monoclinic Ta$_{2}$Mo$_{2}$C$_{3}$ [C2/m, #12] was studied in the bands' velocities (r2SCAN, with PBEsol's spin-orbit correction), where its plasma frequency ω$_{p}$ (r²SCAN, with any spin-orbit correction) equals 3.93 eV.
orthorhombic WAlB [Cmcm, #63] was studied in the bands' velocities (r2SCAN, with PBEsol's spin-orbit correction), where its plasma frequency ω$_{p}$ (r²SCAN, with any spin-orbit correction) equals 3.17 eV.
orthorhombic ordered W$_{0.5}$Mo$_{0.5}$C [Pmm2, #25] was studied in the bands' velocities (r2SCAN, with PBEsol's spin-orbit correction), where its plasma frequency ω$_{p}$ (r²SCAN, with any spin-orbit correction) equals 3.49 eV.
orthorhombic Th$_{2}$Cu$_{5}$Al$_{5}$ [Pmmm, #47] was studied in the bands' velocities (r2SCAN, with PBEsol's spin-orbit correction), where its plasma frequency ω$_{p}$ (r²SCAN, with any spin-orbit correction) equals 3.62 eV.
tetragonal YAgSb$_{2}$ [P4/nmm, #129] was studied in the bands' velocities (r2SCAN, with PBEsol's spin-orbit correction), where its plasma frequency ω$_{p}$ (r²SCAN, with any spin-orbit correction) equals 4.00 eV.
orthorhombic ScHf$_{3}$N$_{4}$ [Cmmm, #65] (spin-orbit: if heavy) was studied in the bands' velocities (r2SCAN, with PBEsol's spin-orbit correction), where its plasma frequency ω$_{p}$ (r²SCAN, with any spin-orbit correction) equals 7.41 eV.
Within the bands' velocities (r2SCAN, with PBEsol's spin-orbit correction), tetragonal ordered Hf$_{0.8}$Zr$_{0.2}$C [I4/m, #87] is found to have a plasma frequency ω$_{p}$ (r²SCAN, with any spin-orbit correction) of 3.34 eV.
Within the bands' velocities (r2SCAN, with PBEsol's spin-orbit correction), tetragonal La$_{2}$HfPd$_{9}$ [P4/mmm, #123] is found to have a plasma frequency ω$_{p}$ (r²SCAN, with any spin-orbit correction) of 3.80 eV.
Within the bands' velocities (r2SCAN, with PBEsol's spin-orbit correction), tetragonal Ti$_{2}$MoPb [P4/mmm, #123] is found to have a plasma frequency ω$_{p}$ (r²SCAN, with any spin-orbit correction) of 3.10 eV.
Within the bands' velocities (r2SCAN, with PBEsol's spin-orbit correction), tetragonal Sr$_{2}$ZrPt$_{7}$Ge$_{3}$ [I$\bar{4}$m2, #119] is found to have a plasma frequency ω$_{p}$ (r²SCAN, with any spin-orbit correction) of 2.74 eV.
hexagonal BaInSn [P6$_{3}$/mmc, #194] was studied in the bands' velocities (r2SCAN, with PBEsol's spin-orbit correction), where its plasma frequency ω$_{p}$ (r²SCAN, with any spin-orbit correction) equals 1.60 eV.
hexagonal Zr$_{4}$TlC$_{3}$ [P6$_{3}$/mmc, #194] was studied in the bands' velocities (r2SCAN, with PBEsol's spin-orbit correction), where its plasma frequency ω$_{p}$ (r²SCAN, with any spin-orbit correction) equals 3.10 eV.
cubic La$_{3}$PbC [Pm$\bar{3}$m, #221] was studied in the bands' velocities (r2SCAN, with PBEsol's spin-orbit correction), where its plasma frequency ω$_{p}$ (r²SCAN, with any spin-orbit correction) equals 2.90 eV.
orthorhombic BaIrIn$_{4}$ [Pmma, #51] was studied in the bands' velocities (r2SCAN, with PBEsol's spin-orbit correction), where its plasma frequency ω$_{p}$ (r²SCAN, with any spin-orbit correction) equals 3.11 eV.
Within the bands' velocities (r2SCAN, with PBEsol's spin-orbit correction), orthorhombic HfVIr [Imma, #74] is found to have a plasma frequency ω$_{p}$ (r²SCAN, with any spin-orbit correction) of 3.85 eV.
tetragonal TiW$_{7}$ [P4/mmm, #123] was studied in the bands' velocities (r2SCAN, with PBEsol's spin-orbit correction), where its plasma frequency ω$_{p}$ (r²SCAN, with any spin-orbit correction) equals 5.71 eV.